{"compound": "Ag2KO4V", "space_group": "I-42m", "method": "r2SCAN+D3(BJ)-ATM", "effective mass of electrons [m_0]": 1.16}
{"compound": "tetragonal O3RuSr", "space_group": "I4/mcm", "system": "substitutional germanium impurity at the oxygen site (6-fold site), 1/24 substitution", "method": "HSE06", "substitution energy [eV]": 6.00}
{"compound": "Al6GaP7", "space_group": "R3", "system": "neutral missing aluminum atom (site 2 of 2), 28-atom supercell", "method": "r2SCAN0", "remark": "doubtful", "calculated maximum bandgap in the neighbourhood of the Fermi energy [eV]": 1.818}
{"compound": "C5Hf2Zr3", "space_group": "C2/m", "system": "(100) surface plane, d_slab = 14.2 Å", "method": "HISS", "density of electronic states g(E) within roughly 0.2 eV on either side of the Fermi level [states/eV per atom]": 0.279}
{"compound": "Hf2PtS2Se4", "space_group": "Cm", "method": "PET-OMat-S+D3(BJ) (machine-learned potential)", "bulk modulus [GPa]": 40}
{"compound": "As4La2MnPt3", "space_group": "P-4m2", "system": "neutral missing arsenic atom (site 2 of 3), 30-atom simulation cell, with respect to the elemental phases", "method": "r2SCAN", "remark": "not the ground state; doubtful: it includes the strain energy of another functional's geometry", "E_f [eV]": 0.28}
{"compound": "Sr2ZnO3", "space_group": "C2/c", "system": "(001) surface, 5.9 Å film", "method": "optB88-vdW", "remark": "doubtful: it includes the strain energy of another functional's geometry", "specific surface energy [J m-2]": 1.25}
{"compound": "CuSc3Si2Zn3", "space_group": "P-62m", "system": "(10-10) surface plane, d_slab = 16.6 Å", "method": "PET-OMat-S (machine-learned potential)", "specific surface energy [J m-2]": 1.54}
{"compound": "As4Ba4Bi3Pd8Sb", "space_group": "Amm2", "method": "r2SCAN", "calculated band gap [eV]": 0.00}
{"compound": "Hf3Zr2S4Se6", "space_group": "Cm", "method": "rVV10", "remark": "doubtful", "effective mass of electrons [m_0]": 0.53}
{"compound": "Li4SSe", "space_group": "P4/mmm", "system": "(101) surface plane, d_slab = 16.7 Å", "method": "HSE06", "ionization energy [eV]": 5.15}
{"compound": "MgS2TeZn2", "space_group": "P3m1", "system": "neutral missing magnesium atom, 54-atom supercell", "method": "HSE06", "remark": "doubtful: the k-mesh, or the interpolation on it, may be too coarse", "calculated maximum bandgap in the neighbourhood of the Fermi energy [eV]": 1.457, "net spin magnetic moment per cell [μB]": 2, "largest on-site spin moment [μB]": 0.156}
{"compound": "CmCl3", "space_group": "P63/m", "system": "(10-10) surface, 19.1 Å film", "method": "r2SCAN", "specific surface energy [J m-2]": 0.15}
{"compound": "Rh3Cu", "space_group": "R-3m", "system": "(10-10) surface, 7.7 Å film", "method": "BEEF-vdW", "calculated band gap [eV]": 0.00}
{"compound": "Cu2F2OSeSr2", "space_group": "P4mm", "method": "DSH", "calculated band gap [eV]": 2.15}
{"compound": "GeO6Si2", "space_group": "C2/c", "method": "r2SCAN", "minimum nearest-neighbour distance [Å]": 1.608}
{"compound": "AuGeP2", "space_group": "I-42d", "method": "WC", "density of electronic states g(E) within roughly 0.4 eV on either side of the Fermi level [states/eV per atom]": 0.422}
{"compound": "Cd4HfO12Sn3", "space_group": "P-1", "method": "SevenNet-0 (machine-learned potential)", "volume [A^3/atom]": 12.7}
{"compound": "As2STe2", "space_group": "R-3m", "system": "2D sheet, number of layers: 1", "method": "MS-PBEl", "E_vac − E_CBM [eV]": 3.85}
{"compound": "MgHfNiCu", "space_group": "F-43m", "system": "(110) surface, 4.4 Å film", "method": "r2SCAN", "calculated band gap [eV]": 0.00}
{"compound": "Hf2Se8TiZr", "space_group": "C2/m", "system": "substitutional vanadium impurity at the hafnium site, 1/8 substitution", "method": "r2SCAN+D3(BJ)", "remark": "doubtful: the moment doesn't fit the electron count, so bands are partly filled on this k-mesh", "calculated E_LUMO − E_HOMO [eV]": 0.000}
{"compound": "GaNi2P", "space_group": "P21/c", "method": "r2SCAN+rVV10", "volume [A^3/atom]": 12.3}
{"compound": "GaSiO3", "space_group": "P-31m", "method": "SCAN+rVV10", "effective mass of electrons [m_0]": 0.39}
{"compound": "Al2GaPSb2", "space_group": "Cm", "system": "substitutional tellurium impurity at the phosphorus site, 1/6 substitution", "method": "PET-MAD-S 1.6 (machine-learned potential)", "substitution energy [eV]": 0.39}